Calculated properties

With transition-state theory on HSE06-D3(BJ)//r²SCAN+rVV10 with a ωB97M-V cluster correction, we obtain for the etch step (*O)2SiF2 + HBr(g) → (*O)SiBrF2 + *OH (HBr breaking the Si-O back bond; once the site has reacted with 1 HF) on amorphous SiO2 with a surface OH concentration of 4.1 × 10¹⁴ cm⁻² (site: Si, initial bonds: F 1.57 Å, F 1.58 Å, O 1.60 Å, O 1.61 Å, bond broken: 1.61 Å, cell area: 1.45 nm²) (remark: r2SCAN+rVV10 missed its lab check on barriers; one patch of a glass that a learned potential made; one site of one small amorphous model; the surface is metastable, as it has a lower form) a log10 of the forward rate per vacant site (s⁻¹) from the gas at a reactant partial pressure of 1 Torr and 25 °C of -15.7, a log10 of the forward rate per vacant site (s⁻¹) from the gas at a reactant partial pressure of 1 Torr and 250 °C of -8.1, a log10 of the forward rate per vacant site (s⁻¹) from the gas at a reactant partial pressure of 1 Torr and 600 °C of -4.0, a log10 of the elementary-step rate constant in s⁻¹ from the adsorbed state at T = 25 °C of -12.9, a log10 of the elementary-step rate constant in s⁻¹ from the adsorbed state at T = 250 °C of -2.3 and a log10 of the elementary-step rate constant in s⁻¹ from the adsorbed state at T = 600 °C of 3.3.